Substitutional cadmium on the gallium site (CdGa) in Ag2BGaO4 in I-4, no. 82 (on 1 of 5 sublattice sites) was studied in r²SCAN, where its net spin magnetic moment per cell equals 1 μB and its maximum site-projected spin moment equals 0.086 μB. Within r²SCAN, substitutional cadmium on the indium site (CdIn) in antiperovskite InNNi3 (on 1 of 8 sublattice sites) is found to have an electronic density of states near the Fermi level (within about 0.4 eV) of 0.445 states/eV per atom. Sr2Pt2In in C2/c was studied in AM05 (remark: doubtful: it includes the strain energy of another functional's geometry), where its formation energy from the elements equals -0.8 eV per atom. A neutral vacant tellurium site (VTe) in Th3P4-type La3Te4 (28-atom supercell, Te-rich conditions) was studied in SOGGA (remark: doubtful: it includes the strain energy of another functional's geometry), where its formation enthalpy equals 3.3 eV. trigonal tellurium (0001) in P3_121, no. 152 (film thickness 11.9 Å) was studied in MS2, where its valence band maximum below the vacuum level equals 5.3 eV. In the lab, Te (P3121) shows an ionisation energy of 4.9 eV (photoemission threshold). Within OFR2, CrN2NbW2 in P4mm, no. 99 is found to have an electronic density of states near the Fermi level (within about 0.4 eV) of 0.365 states/eV per atom. BiO4Y in C2/c, no. 15 was studied in r²SCAN+D3(BJ), where its electron effective mass equals 0.36 m_0. Fe substituting for Pd in PdIn in Pm-3m (25% Fe) was studied in HSE06, where its electronic density of states near the Fermi level (within about 0.4 eV) equals 0.279 states/eV per atom, its spin polarization near E_F equals -10.06 %, its net spin magnetic moment per cell equals 2.273 μB and its maximum site-projected spin moment equals 2.937 μB. Mo substituting for Ta in TaPd in P4/nmm (1 in 16) was studied in MS1 (remark: doubtful: it includes the strain energy of another functional's geometry), where its substitution energy equals 1.1 eV. Within r²SCAN+SOC, the (010) surface of Ba3Ag2Sn2 in C2/m (4.9 Å film) (remark: doubtful: it includes the strain energy of another functional's geometry) is found to have a surface energy γ of 0.6 J/m^2. Neutral antisite lanthanum on the ruthenium sublattice (LaRu) in Ca2LaRuSr in P4/mmm, no. 123 (periodic cell with 30 atoms) was studied in r²SCAN, where its mean outward relaxation of the nearest neighbours around the defect equals 0.228 angstrom and its maximum host-atom displacement equals 0.319 angstrom. Within PET-MAD-S 1.6 (machine-learned potential), Cd3SeTe4Zn2 in R3m, no. 160 is found to have a bulk elastic modulus of 43 GPa.